Simulation summary

Within r²SCAN+rVV10 on rescaled rev-vdW-DF2 geometries, inward diffusion of O at the Si/Ti-terminated Ti5Si3(0001) surface (2.1 O atoms/nm², from its most stable site on the surface to that up to 2.15 Å deep) (remark: not checked against measurements; the slab may have a lower magnetic state) is found to have an overall barrier height excluding zero-point energy of 1.28 eV.
Within r²SCAN+rVV10, the etch step *NiI + *I → NiI2(g) (the Ni is an adatom, and takes I from the terrace) on Ni(111) with 1.2 I per nm² on its terrace (0.83 nm² cell) (remark: not checked against measurements; the open-shell product is less sure) is found to have a max_(i<j) (E$_j$ − E$_i$) along the reaction path, including desorption of 4.16 eV.
Within rev-vdW-DF2, inward diffusive transport of boron at the stepped (211)-oriented Rh surface (1.4 × 10¹⁴ B atoms/cm², migration from the most favorable site no deeper than 2.15 Å to the most favorable one 2.15–4.3 Å deep) (remark: not checked against measurements) is found to have an overall barrier height excluding zero-point energy of 2.27 eV, a zero-point energy correction to the barrier of -0.03 eV and a kinetic prefactor (300 °C) of 9.3e+12 s⁻¹.
Within r²SCAN+rVV10 on rescaled rev-vdW-DF2 geometries, near-surface diffusion of atomic C into the Mo(100) slab (1.3 × 10¹⁴ C atoms/cm², migration from the most favorable site no deeper than 2.15 Å to the most favorable one 2.15–4.3 Å deep) (remark: the same calculation in rev-vdW-DF2 missed its lab check) is found to have an overall barrier height excluding zero-point energy of 2.09 eV.
Within HSE06-D3(BJ)//r²SCAN+rVV10, the reaction SiCl3* + H* → SiCl2* + HCl(g) (elimination from an adsorbed fragment; the group's Cl leaves with the other site's H) at neighbouring atoms of two dimers in one row (Si-SiCl3 and Si-H) on otherwise H-covered Si(001)-2×1 (2.36 nm² cell) (remark: not checked against measurements; a lower path may exist; the path ends above the lowest product, and the step's own rise may be far lower; the path's product lies well above the lowest) is found to have a ΔE‡_overall, largest rise from any state to a subsequent one, desorption step included of 3.46 eV.
Cl out-diffusion at the Al-terminated (110) face of γ-TiAl (indices of the four-atom cell, 1.5 Cl atoms/nm², from its most stable site up to 2.15 Å deep to that on the surface) was studied in rev-vdW-DF2 (remark: not checked against measurements; metastable, as a structure with a displaced host atom lies lower; the saddle leads to a state with a displaced host atom), where its overall barrier height excluding zero-point energy equals 0.19 eV, its zero-point energy correction to the barrier equals -0.03 eV and its kinetic prefactor (300 °C) equals 1e+13 s⁻¹.
Within rev-vdW-DF2//r²SCAN+rVV10, the ligand transfer F* + Zn(C2H5)2 → C2H5* + ZnF(C2H5), which hands C2H5 to a top Al atom (originally bonded to 2 O and 2 F) on amorphous Al$_2$O$_3$ (7.2 F nm⁻²) (surface area of 1.11 nm² per cell) (remark: r2SCAN+rVV10 missed its lab check on barriers; a more strongly bound state lies off this path; one patch of a glass that a learned potential made; the surface is metastable, as it has a lower form) is found to have a max_(i<j) (E$_j$ − E$_i$) along the reaction path, including desorption of 1.18 eV.
Within rev-vdW-DF2, inward diffusive transport of fluorine at the stepped (211)-oriented Ir surface (θ_F = 9.6 nm⁻² (7 atoms/cell), least-bound atom, IS: lowest subsurface minimum at depth ≤ 2.15 Å, FS: lowest minimum at depth 2.15–4.3 Å, rest of the adlayer still adsorbed) (remark: not checked against measurements; metastable, as a structure with a displaced host atom lies over 1 eV lower; a lower minimum on the outer side makes the barrier from there higher; the saddle leads to a state with a displaced host atom) is found to have an overall barrier height excluding zero-point energy of 0.89 eV, a zero-point energy correction to the barrier of -0.03 eV and a kinetic prefactor (300 °C) of 8.6e+12 s⁻¹.
Within RPBE on rescaled rev-vdW-DF2 geometries, outward hopping of H atoms at the RuAl(110) surface with Al/Ru termination (H areal density 1.3 nm⁻², from the energetically preferred site 2.15–4.3 Å below the surface to that in the top 2.15 Å) (remark: not checked against measurements) is found to have an overall barrier height excluding zero-point energy of 0.22 eV.
Within r²SCAN+rVV10 on rescaled rev-vdW-DF2 geometries, N diffusion toward the bulk at the (0001) face of Co in its ferromagnetic state (θ_N = 4.2 nm⁻² (2 atoms/cell), least-bound atom, IS: lowest subsurface minimum at depth ≤ 2.15 Å, FS: lowest minimum at depth 2.15–4.3 Å, rest of the adlayer still adsorbed) (remark: not checked against measurements) is found to have an overall barrier height excluding zero-point energy of 1.60 eV.
Within RPBE//r²SCAN+rVV10, the ligand transfer Cl* + Sn(acac)2 → acac* + SnCl(acac), which hands acac to a top Cu atom (originally bonded to 3 Cl) on CuCl(110) surface (surface area of 1.60 nm² per cell) (remark: r2SCAN+rVV10 missed its lab check on barriers; a higher saddle may lie on the way; a lower path may exist; the product has a lower form; the saddle may be that of another motion; the whole slab distorted, so it may not be the real surface) is found to have a max_(i<j) (E$_j$ − E$_i$) along the reaction path, including desorption of 1.58 eV.
The ligand transfer F* + CCl4 → Cl* + CFCl3, which hands Cl to a top In atom (originally bonded to 6 F) on InF$_3$(01$\bar{1}$2) surface (surface area of 1.17 nm² per cell) was studied in r²SCAN+rVV10 (remark: this method missed its lab check on barriers; includes a rearrangement after desorption; the saddle may be that of another motion), where its max_(i<j) (E$_j$ − E$_i$) along the reaction path, including desorption equals 1.05 eV.